Formula & Space group & Case & Functional & Remark & Result \\
\hline
IrNi3Ge2Si2 & Amm2 & - & HSE06 & - & average DOS within approximately ±0.2 eV of the Fermi level 0.132 states/eV per atom \\
ZrCo3Al2 & P4/mmm & - & HSE06 & - & average DOS within approximately ±0.2 eV of the Fermi level 0.356 states/eV per atom \\
NbCu2 & Immm & - & PBEsol & - & average DOS within approximately ±0.2 eV of the Fermi level 0.461 states/eV per atom; mean carrier speed at the Fermi energy 4.558 10⁵ m/s \\
AuCu2Li & I-4m2 & - & HSE06 & - & average DOS within approximately ±0.2 eV of the Fermi level 0.219 states/eV per atom; mean carrier speed at the Fermi energy 11.85 10⁵ m/s \\
RuNi2Al3 & P-3m1 & (11-20) plane strained biaxially by +1.5% & HSEsol & - & average DOS within approximately ±0.2 eV of the Fermi level 0.337 states/eV per atom; strain-induced change in total energy 5.615 meV atom⁻¹; mean in-plane stress σ∥ (positive = tensile) 4.631 GPa \\
full-Heusler ZrNi2Sn & - & - & r2SCAN & - & average DOS within approximately ±0.2 eV of the Fermi level 0.543 states/eV per atom; mean carrier speed at the Fermi energy 3.868 10⁵ m/s \\
Hg2Sn2SeTe3 & C2/m & on the lattice of Pb2Sn2SeTe3 & PBEsol & - & average DOS within approximately ±0.2 eV of the Fermi level 0.389 states/eV per atom \\
Sc2FeAlC & P4/mmm & at a pressure of 12 GPa & r²SCAN+rVV10 & - & average DOS within approximately ±0.2 eV of the Fermi level 0.442 states/eV per atom \\
TaSi3C2Ge2 & P-4m2 & - & PBEsol & doubtful & average DOS within approximately ±0.2 eV of the Fermi level 0.314 states/eV per atom \\
Cu2In3Sn & Cmmm & - & SCAN+rVV10 & - & average DOS within approximately ±0.2 eV of the Fermi level 0.395 states/eV per atom \\
Cu3CoPtNi & P4mm & - & PBEsol & - & average DOS within approximately ±0.2 eV of the Fermi level 1.040 states/eV per atom; spin polarization around the Fermi energy -58.32 %; highest spin magnetic moment among all atomic sites 1.697 Bohr magnetons \\
Mg3Zn4Si2 & P-62m & - & HSEsol+SOC & - & average DOS within approximately ±0.2 eV of the Fermi level 0.316 states/eV per atom \\
Sc5GaTe4 & I4/m & at 0.5 GPa & r2SCAN & - & average DOS within approximately ±0.2 eV of the Fermi level 0.485 states/eV per atom \\
Mg2LaInSi & I4mm & - & r2SCAN & - & average DOS within approximately ±0.2 eV of the Fermi level 0.539 states/eV per atom \\
MgHf3N4 & Pm-3m & - & TM & - & average DOS within approximately ±0.2 eV of the Fermi level 0.155 states/eV per atom \\
CeCu2Si2 & I4/mmm & at a pressure of 8 GPa & PBEsol & - & average DOS within approximately ±0.2 eV of the Fermi level 1.037 states/eV per atom \\
YbScRh2Te2 & P-4m2 & - & r2SCAN & - & average DOS within approximately ±0.2 eV of the Fermi level 0.540 states/eV per atom \\
LaCoNiAs2 & P4/nmm & - & SOGGA & - & average DOS within approximately ±0.2 eV of the Fermi level 0.544 states/eV per atom \\
Hf4Co3Au & Pm & lattice fixed to that of Hf4Pt3Au & HSE06 & - & average DOS within approximately ±0.2 eV of the Fermi level 0.556 states/eV per atom \\
PtNiAl2 & P4/mmm & - & LDA & - & average DOS within approximately ±0.2 eV of the Fermi level 0.382 states/eV per atom; mean carrier speed at the Fermi energy 7.562 10⁵ m/s; Voigt–Reuss–Hill shear modulus 58.69 GPa; E_Hill 160.8 GPa; Voigt-Reuss-Hill Poisson ratio ν_VRH 0.370 \\
WGaCl6 & F-43m & - & SOGGA & - & average DOS within approximately ±0.2 eV of the Fermi level 0.836 states/eV per atom \\
B8 BeTe & - & at a pressure of 5 GPa & PBEsol & - & average DOS within approximately ±0.2 eV of the Fermi level 0.161 states/eV per atom; mean carrier speed at the Fermi energy 6.249 10⁵ m/s \\
Ti2Co4NiIr & P4/mmm & lattice fixed to that of Ti2Co4IrPt & r2SCAN & doubtful & average DOS within approximately ±0.2 eV of the Fermi level 0.791 states/eV per atom; spin polarization around the Fermi energy -90.10 %; highest spin magnetic moment among all atomic sites 1.452 Bohr magnetons \\
La2LuSn2 & Immm & lattice fixed to that of La2ScSn2 & HSE06 & - & average DOS within approximately ±0.2 eV of the Fermi level 0.595 states/eV per atom; Voigt–Reuss–Hill shear modulus 43.21 GPa; E_Hill 106.9 GPa; Voigt-Reuss-Hill Poisson ratio ν_VRH 0.236; aggregate compressional wave velocity VP 4.085 km s⁻¹; isotropic aggregate VS 2.400 km s⁻¹ \\
USbBi & P4/nmm & (100) plane strained biaxially by +3.6% & r2SCAN & doubtful: the cells may be in different spin or electronic states, so their differences needn't come from the stated change & average DOS within approximately ±0.2 eV of the Fermi level 0.705 states/eV per atom; spin polarization around the Fermi energy 44.68 %; highest spin magnetic moment among all atomic sites 2.405 Bohr magnetons; strain-induced change in total energy -10.88 meV atom⁻¹ \\
VPtSe2Te2 & P-3m1 & - & r²SCAN+rVV10 & - & average DOS within approximately ±0.2 eV of the Fermi level 0.458 states/eV per atom; spin polarization around the Fermi energy 67.59 %; highest spin magnetic moment among all atomic sites 1.704 Bohr magnetons \\
LaZr2Pb & Cmcm & - & PBEsol & - & average DOS within approximately ±0.2 eV of the Fermi level 1.143 states/eV per atom; Voigt–Reuss–Hill shear modulus 23.41 GPa; E_Hill 62.58 GPa; Voigt-Reuss-Hill Poisson ratio ν_VRH 0.337; aggregate compressional wave velocity VP 3.441 km s⁻¹; isotropic aggregate VS 1.707 km s⁻¹ \\
Ti2CoPd2Si4 & P-3m1 & - & r2SCAN & - & average DOS within approximately ±0.2 eV of the Fermi level 0.578 states/eV per atom \\
MoRu & P-3m1 & - & MS-PBEl & - & average DOS within approximately ±0.2 eV of the Fermi level 1.005 states/eV per atom \\
Li2TcF6 & P-3m1 & - & r²SCAN+rVV10 & doubtful: the average over energy may be far from the value at the Fermi level itself, and can even change the other way & average DOS within approximately ±0.2 eV of the Fermi level 1.756 states/eV per atom \\
Hf2Ti2NbN5 & R-3m & +2.4% biaxial (0001) strain at constant perpendicular cell length & PBEsol & - & average DOS within approximately ±0.2 eV of the Fermi level 0.378 states/eV per atom; strain-induced change in total energy 23.44 meV atom⁻¹; mean in-plane stress σ∥ (positive = tensile) 14.20 GPa \\
Y3Sc3RhPbSi & P-6 & - & LDA & doubtful: the average over energy may be far from the value at the Fermi level itself, and can even change the other way & average DOS within approximately ±0.2 eV of the Fermi level 1.052 states/eV per atom \\